Crystal, System, Functional, Remark, Result
As in place of one Ti atom in the top plane of the Si/Ti-terminated C54-TiSi2(131) surface, axes chosen so that a < b < c, RPBE on rescaled rev-vdW-DF2 geometries, "the same calculation in rev-vdW-DF2 missed its lab check on pure metals; metastable, as the impurity lies lower away from the site", "substitution energy of As for Ti (As referenced to gas-phase AsH3 minus 3/2 H2, Ti to solid Ti) 0.80 eV; segregation energy relative to the equivalent site 4.6 Å below the surface (negative if this site is favored) -2.72 eV"
substitutional As at a site 2.3 Å below the Pt(111) surface, -, BEEF-vdW on rescaled rev-vdW-DF2 geometries, the same calculation in rev-vdW-DF2 missed its lab check on pure metals, "substitution energy of As for Pt (As referenced to gas-phase AsH3 minus 3/2 H2, Pt to solid Pt) -1.21 eV; segregation energy relative to the equivalent site 4.6 Å below the surface (negative if this site is favored) -0.35 eV"
substitutional Ti at a top-layer Al site of the Al-terminated RuAl(100) surface, -, RPBE on rescaled rev-vdW-DF2 geometries, the same calculation in rev-vdW-DF2 missed its lab check on pure metals, E_f(Ti_Al) with respect to solid Ti and Al -0.23 eV; segregation energy relative to the equivalent site 5.8 Å below the surface (negative if this site is favored) 0.36 eV
substitutional H at a top-layer Al site of the Al-terminated Al3Ta(110) surface, "H sits at the side of the vacancy, whose formation is included", rev-vdW-DF2, this method missed its lab check on pure metals, "substitution energy (H taken from gaseous ½ H2, Al returned to solid Al) 0.93 eV; segregation energy relative to the equivalent site 5.3 Å below the surface (negative if this site is favored) -1.32 eV"
Mg in place of one Pd atom 3.9 Å below the Pd(100) surface, -, r2SCAN+rVV10 on rescaled rev-vdW-DF2 geometries, the same calculation in rev-vdW-DF2 missed its lab check on pure metals, E_f(Mg_Pd) with respect to solid Mg and Pd -2.13 eV
Pt in place of one Cu atom 4.1 Å below the Cu(111) surface, -, RPBE on rescaled rev-vdW-DF2 geometries, the same calculation in rev-vdW-DF2 missed its lab check on pure metals, E_f(Pt_Cu) with respect to solid Pt and Cu -0.64 eV
B substituting for one Ru atom in the first layer of the Ru(0001) surface, -, r2SCAN+rVV10 on rescaled rev-vdW-DF2 geometries, the same calculation in rev-vdW-DF2 missed its lab check on pure metals, "substitution energy of B for Ru (B referenced to gas-phase BH3 minus 3/2 H2, Ru to solid Ru) -0.43 eV; segregation energy relative to the equivalent site 4.2 Å below the surface (negative if this site is favored) -1.51 eV"
Cu_Pt defect 4.0 Å beneath the Si-terminated (011) surface of PtSi, lattice parameters b < a < c, rev-vdW-DF2, this method missed its lab check on pure metals, E_f(Cu_Pt) with respect to solid Cu and Pt 1.40 eV
Cu_Ta defect 4.2 Å beneath the Si-terminated (10-12) surface of TaSi2, -, BEEF-vdW on rescaled rev-vdW-DF2 geometries, the same calculation in rev-vdW-DF2 missed its lab check on pure metals, E_f(Cu_Ta) with respect to solid Cu and Ta 3.39 eV
Ag substituting for one Al atom at a depth of 4.3 Å in Al/Rh-terminated RhAl(110), -, RPBE on rescaled rev-vdW-DF2 geometries, the same calculation in rev-vdW-DF2 missed its lab check on pure metals, E_f(Ag_Al) with respect to solid Ag and Al 2.75 eV
CoAl(110) slab with one Cl atom substituted at the Co site 4.1 Å below its Al/Co-terminated surface, -, BEEF-vdW on rescaled rev-vdW-DF2 geometries, the same calculation in rev-vdW-DF2 missed its lab check on pure metals, "formation energy of substitutional Cl on the Co site, with μ_Cl from gas-phase HCl − ½ H2 and μ_Co from ferromagnetic bulk Co 5.19 eV"
one Ir-for-Si substitution 1.5 Å deep in CoSi2(111) with Si termination, -, rev-vdW-DF2, this method missed its lab check on pure metals; the thin clean slab is slightly more stable with its upper planes slid, E_f(Ir_Si) with respect to solid Ir and Si 0.65 eV; segregation energy relative to the equivalent site 6.1 Å below the surface (negative if this site is favored) 0.29 eV
Mo_Si defect 0.4 Å beneath the Sc-terminated (010) surface of ScSi, axes c < a < b, BEEF-vdW on rescaled rev-vdW-DF2 geometries, "the same calculation in rev-vdW-DF2 missed its lab check on pure metals; run without spin, though it may be magnetic", E_f(Mo_Si) with respect to solid Mo and Si 2.97 eV; segregation energy relative to the equivalent site 5.4 Å below the surface (negative if this site is favored) -0.19 eV
CoSi(100) slab with one Ag atom substituted at the Si site 4.4 Å below its Co/Si-terminated surface, -, RPBE on rescaled rev-vdW-DF2 geometries, the same calculation in rev-vdW-DF2 missed its lab check on pure metals; the clean slab may be magnetic, E_f(Ag_Si) with respect to solid Ag and Si 3.10 eV
substitutional P at a site 2.2 Å below the Ir(111) surface, -, RPBE on rescaled rev-vdW-DF2 geometries, the same calculation in rev-vdW-DF2 missed its lab check on pure metals, "substitution energy of P for Ir (P referenced to gas-phase PH3 minus 3/2 H2, Ir to solid Ir) 0.90 eV; segregation energy relative to the equivalent site 4.4 Å below the surface (negative if this site is favored) -0.55 eV"
Ge_Ir defect 0.8 Å beneath the Si-terminated (011) surface of IrSi, "b < a < c setting, Ge relaxes off-site", RPBE on rescaled rev-vdW-DF2 geometries, "the same calculation in rev-vdW-DF2 missed its lab check on pure metals; metastable, as the impurity lies lower away from the site", E_f(Ge_Ir) with respect to solid Ge and Ir 0.89 eV